| crystal | symmetry | case | theory | remark | result | lab value |
|---|---|---|---|---|---|---|
| TcCl3 | R-3m | - | HSE | - | calculated maximum bandgap in the neighbourhood of the Fermi energy 1.280 eV; calculated ε(lowest unoccupied) − ε(highest occupied) 1.280 eV | - |
| Ba3CaFe2O9 | P-3m1, trigonal | Fe-site Cu, 1 out of 6 | HSE | doubtful | calculated maximum bandgap in the neighbourhood of the Fermi energy 1.073 eV | - |
| SnGe10Si | P3m1, trigonal | neutral Si antisite on the Sn site, 48-atom supercell | HSE | - | calculated maximum bandgap in the neighbourhood of the Fermi energy 0.345 eV; calculated ε(lowest unoccupied) − ε(highest occupied) 0.345 eV | - |
| BeCdGe2P4 | I-4 | Sn substituting for Ge (site 1 of 2), 1 in 10 | GGA-PBEsol | - | calculated maximum bandgap in the neighbourhood of the Fermi energy 0.924 eV; calculated ε(lowest unoccupied) − ε(highest occupied) 0.924 eV | - |
| MgCd3Hg3Te7 | Cm, monoclinic | - | r2SCAN0 | - | calculated maximum bandgap in the neighbourhood of the Fermi energy 1.661 eV; calculated ε(lowest unoccupied) − ε(highest occupied) 1.661 eV | - |
| GaAl5P4As2 | P3m1, trigonal | - | GGA-PBEsol | - | calculated maximum bandgap in the neighbourhood of the Fermi energy 1.058 eV; calculated ε(lowest unoccupied) − ε(highest occupied) 1.058 eV | - |
| Cd2HgZnS4 | P1, triclinic | neutral interstitial F atom, 32-atom supercell | r2SCAN+rVV10 | - | calculated maximum bandgap in the neighbourhood of the Fermi energy 1.208 eV; calculated ε(lowest unoccupied) − ε(highest occupied) 0.000 eV | - |
| NaZnSeH | R-3m, rhombohedral | - | SCAN0 | - | calculated maximum bandgap in the neighbourhood of the Fermi energy 4.311 eV; calculated ε(lowest unoccupied) − ε(highest occupied) 4.311 eV | - |
| ordered Mg0.75Zn0.25O | Imm2, orthorhombic | neutral O monovacancy (site 1 of 3), 32-atom supercell | RS-DDH | - | calculated maximum bandgap in the neighbourhood of the Fermi energy 4.141 eV; calculated ε(lowest unoccupied) − ε(highest occupied) 4.141 eV | - |
| chalcopyrite CuAlSe2 | - | - | evGW0@PBEsol | - | calculated maximum bandgap in the neighbourhood of the Fermi energy 1.865 eV; calculated ε(lowest unoccupied) − ε(highest occupied) 1.865 eV | band gap 2.6 eV |
| Ba2SrV2O8 | R-3m, rhombohedral | neutral O monovacancy (2-fold site), 26-atom supercell | r²SCAN | doubtful: the cell's symmetry or starting geometry may have kept it from a lower structure | calculated maximum bandgap in the neighbourhood of the Fermi energy 2.804 eV; calculated ε(lowest unoccupied) − ε(highest occupied) 1.070 eV | - |
| YSc3Al3N7 | Cm, monoclinic | - | DD-r2SCANH | - | calculated maximum bandgap in the neighbourhood of the Fermi energy 1.717 eV; calculated ε(lowest unoccupied) − ε(highest occupied) 1.717 eV | - |
| Hf2ZrTiS8 | P3m1, trigonal | - | r2SCAN+D3(BJ) | - | calculated maximum bandgap in the neighbourhood of the Fermi energy 0.673 eV; calculated ε(lowest unoccupied) − ε(highest occupied) 0.673 eV | - |
| Ga4AlAsSb4 | Imm2, orthorhombic | neutral Al antisite on the Ga site (site 3 of 4), 50-atom supercell | r²SCAN | - | calculated maximum bandgap in the neighbourhood of the Fermi energy 0.672 eV; calculated ε(lowest unoccupied) − ε(highest occupied) 0.672 eV | - |
| BSF | P21/m, monoclinic | S-site Br, 1 out of 16 | r2SCAN+D3(BJ) | doubtful: the k-mesh, or the interpolation on it, may be too coarse | calculated maximum bandgap in the neighbourhood of the Fermi energy 3.180 eV | - |
| Ge3As2P | C2/m, monoclinic | neutral Ge monovacancy (next to 3 As and 1 Ge), 36-atom supercell | HSE06+D3(BJ) | doubtful: the cell, or its vacuum, may be too small for this result | calculated maximum bandgap in the neighbourhood of the Fermi energy 0.326 eV; calculated ε(lowest unoccupied) − ε(highest occupied) 0.000 eV | - |